Simulation summary

In3GaN2As2 [Cm], (010) surface, 3.8 Å film by r2SCAN+D4 (remark: doubtful: it includes the strain energy of another functional's geometry) => E_surf 0.60 J/m^2
(11-20) MgSSe3Zn3 surface [P3m1], film thickness 6.0 Å by DFT-r2SCAN => ionization energy 6.26 eV